DFT results

YInSc2Al2N6 [Cm] was studied in DFT-LDA (remark: doubtful: it includes the strain energy of another functional's geometry), where its mixing enthalpy with respect to C2/m YScAlN3 and C2/m InScAlN3 equals -1.841 meV atom⁻¹.